First-principles data

compound & symmetry & system & functional & paramagnetic band gap from DMFT on the frontier bands [eV] & frontier-band DMFT long-time local moment [Bohr magnetons] \\
\hline
monoclinic VP$_2$O$_7$ & P2$_1$ & - & r2SCAN+DMFT on the frontier bands at 600 K, paramagnetic & 3.1 & 1 \\
monoclinic Ga$_4$VO$_8$ & C2/m & - & r2SCAN+DMFT on the frontier bands at 600 K, paramagnetic & 2.6 & 1 \\
orthorhombic CaTi$_2$O$_4$ & Cmcm & - & r2SCAN+DMFT on the frontier bands at 600 K, paramagnetic & 1.8 & 1 \\
tetragonal SrCaCrTiO$_6$ & P4$_2$/n & - & r2SCAN+DMFT on the frontier bands at 600 K, paramagnetic & 1.2 & 2 \\
orthorhombic MoSbO$_4$ & Pna2$_1$ & bands: r2scan, kelvin: 600 & r2SCAN+DMFT on the frontier bands at 600 K, paramagnetic & 0.0 & 0.90 \\